SrTiO$_3$ (perovskite, 8 f.u. cell, 4 Ba in place of Sr) (one quasi-random cell, (111) film at -2% biaxial strain, space group Cc, pseudocubic axes a ≤ b ≤ c) was studied in PBEsol on r2SCAN+rVV10 geometries (remark: not checked against measurements; for one orientation of the dopants), where its average strontium Born charge along a equals 2.59 e, its average Born effective charge of Sr along the b axis equals 2.59 e, its mean Born effective charge Z*$_{cc}$ of Sr equals 2.58 e, its average barium Born charge along a equals 2.78 e, its average Born effective charge of Ba along the b axis equals 2.78 e and its mean Born effective charge Z*$_{cc}$ of Ba equals 2.79 e.